Calculations on Li2BaSiSe4 (I-42m, #121) with DFT-PBEsol yield a modulus of rigidity (Hill average) of 19.30 GPa, a Young's modulus (Voigt–Reuss–Hill average) of 49.47 GPa, an elastic stiffness coefficient c11 of 68.28 GPa, an elastic stiffness coefficient c12 of 30.39 GPa and an elastic stiffness coefficient c13 of 24.87 GPa.
With PET-OMat-S (machine-learned potential), we obtain for ZrPdSi (P63mc) a volume per atom of 17.2 Å3/atom.
Calculations on TiMn4Al (F-43m, #216) (biaxial ε∥ = -3%, (111) plane) with CHGNet 0.3.0 (machine-learned potential) yield a volume per atom of 12.1 Å3/atom.
With DFT-r2SCAN, we obtain for CuPt-ordered InAs0.5Sb0.5 a formation energy of -0.29 eV/atom.
With DFT (LDA), we obtain for ReHfSe4 (Cmmm, #65) a net spin moment of 0.09 μ_B/atom.
Calculations on TiPt2S5Se (Cm, #8) (-0.75% uniaxial strain parallel to [100]) with rev-vdW-DF2 yield a volume per atom of 19.1 Å3/atom.
With DFT-HSE06, we obtain for Au2AgIn2Sn (R3m, #160) a calculated band gap Eg of 0.00 eV.
With DFT-HSE06, we obtain for Hg2Mg5S4Se3 (R3m, #160) (biaxial ε∥ = +4.5%, (11-20) plane) a volume per atom of 26.4 Å3/atom.
Calculations on Mg2Ti2Ir2InAl (P-4m2) (+0.5% biaxial strain in the (001) plane) with DFT-PBEsol yield a volume per atom of 15.6 Å3/atom.
Calculations on BaCuSb (P6_3/mmc, #194) with DFT-HSE06 yield a calculated band gap Eg of 0.17 eV.
With r2SCAN+D3(BJ), we obtain for C14H16N2Se6 (P-1, #2) (pressurized to 4 GPa) (remark: doubtful) a hole eff. mass (directional harmonic avg.) of 1.934 m0.
With r2SCAN+D3(BJ), we obtain for ordered W0.25Mo0.75S1.5Se0.5 (Imm2, #44) (+1.8% [001]/[100] shear strain) a calculated Eg^dir of 1.192 eV.